When Ba3Au2Zn2As4 in P-3m1 is calculated with BLYP, the elastic constant C44 is 23.70 GPa, the Poisson's ratio (Hill average) is 0.271, the longitudinal speed of sound in a polycrystal is 3.502 km/s, the transverse speed of sound in a polycrystal is 1.964 km/s and the elastic Debye temperature is 213.1 K.